Q: What does r²SCAN on HSE06 geometries give for a complex of an oxygen interstitial and hydrogen in an interstitial position in α-quartz silica (P3_221) (charge 0, spin 1/2, about C1 symmetry, nucleus: O with 2 Si at 1.64 to 1.68 Å, 2.08 Å from the atom with the most spin) (remark: in a test radical the isotropic part was over 25% off the all-electron value)?
A: The isotropic ¹⁷O hyperfine coupling a is -41.0 MHz and the axial ¹⁷O hyperfine coupling b (A∥ = a + 2b) is -46.2 MHz.